{"compound": "Zn6PtRh", "space_group": "Fmmm, no. 69", "method": "r2SCAN meta-GGA", "ratio of absorption cross-section to particle volume for a small sphere suspended in water at wavelengths of 400 to 700 nm [μm²/μm³]": 17, "ratio of absorption cross-section to particle volume for a small sphere suspended in water at wavelengths of 700 to 1350 nm [μm²/μm³]": 3.7}
{"compound": "AuPtMgY", "space_group": "F-43m, no. 216", "method": "r2SCAN meta-GGA", "ratio of absorption cross-section to particle volume for a small sphere suspended in water at wavelengths of 400 to 700 nm [μm²/μm³]": 37, "ratio of absorption cross-section to particle volume for a small sphere suspended in water at wavelengths of 700 to 1350 nm [μm²/μm³]": 2.3}
{"compound": "Au2NpSi2", "space_group": "I4/mmm, no. 139", "method": "r2SCAN meta-GGA", "ratio of absorption cross-section to particle volume for a small sphere suspended in water at wavelengths of 400 to 700 nm [μm²/μm³]": 14, "ratio of absorption cross-section to particle volume for a small sphere suspended in water at wavelengths of 700 to 1350 nm [μm²/μm³]": 5.4}
{"compound": "ZnRh3Ti2", "space_group": "P4/mmm, no. 123", "method": "r2SCAN meta-GGA", "ratio of absorption cross-section to particle volume for a small sphere suspended in water at wavelengths of 400 to 700 nm [μm²/μm³]": 8.3, "ratio of absorption cross-section to particle volume for a small sphere suspended in water at wavelengths of 700 to 1350 nm [μm²/μm³]": 5.3}
{"compound": "Ba2Pt2GaSn3", "space_group": "Cm", "method": "r2SCAN meta-GGA", "ratio of absorption cross-section to particle volume for a small sphere suspended in water at wavelengths of 400 to 700 nm [μm²/μm³]": 18, "ratio of absorption cross-section to particle volume for a small sphere suspended in water at wavelengths of 700 to 1350 nm [μm²/μm³]": 8.2}
{"compound": "Cu2PdSr2", "space_group": "C2/m, no. 12", "method": "r2SCAN meta-GGA", "ratio of absorption cross-section to particle volume for a small sphere suspended in water at wavelengths of 400 to 700 nm [μm²/μm³]": 27, "ratio of absorption cross-section to particle volume for a small sphere suspended in water at wavelengths of 700 to 1350 nm [μm²/μm³]": 8.5}
{"compound": "ilmenite-type BiAgO3", "method": "r2SCAN meta-GGA", "ratio of absorption cross-section to particle volume for a small sphere suspended in water at wavelengths of 400 to 700 nm [μm²/μm³]": 17, "ratio of absorption cross-section to particle volume for a small sphere suspended in water at wavelengths of 700 to 1350 nm [μm²/μm³]": 6.0}
{"compound": "As2Se3", "space_group": "P-31c", "method": "r2SCAN+rVV10", "ratio of absorption cross-section to particle volume for a small sphere suspended in water at wavelengths of 400 to 700 nm [μm²/μm³]": 7.9, "ratio of absorption cross-section to particle volume for a small sphere suspended in water at wavelengths of 700 to 1350 nm [μm²/μm³]": 2.2}